Calculated properties

| formula | case | functional | remark | initial-state ΔBE(Zn 1s) vs. the Zn mean in the defect-free film [eV] | initial-state ΔBE(Zn 1s) vs. the same atom without the defect [eV] |
|---|---|---|---|---|---|
| InGaZnO4 with an amorphous structure | Zn atom (neighbours O at 2.01, 2.03, 2.06 and 2.09 Å; H at 1.90 Å; nearest metal Zn at 2.86 Å; 1.9 Å from the defect) at an O vacancy holding one H (charge +1; as H on metal; the missing O was bonded to 1 In, 2 Ga and 1 Zn; nearest metals Zn at 2.0 Å, Ga at 2.2 Å, In at 2.3 Å, Zn at 3.3 Å and Ga at 3.4 Å) | r2SCAN meta-GGA | not checked against measurements; a learned potential made the glass; includes a lasting rearrangement of the glass; without the cell's charged background, about 0.2 eV higher per unit of positive charge; with the core hole its sign may differ | 0.00 | 0.56 |